DFT results

When CdMg₃O₆Zn₂ (space group Cm) is calculated with DFT (PBEsol), the ΔH_mix relative to Mg₂ZnO₃ (C2/m) and Cd₂ZnO₃ (C2/m) is 45.25 meV atom⁻¹.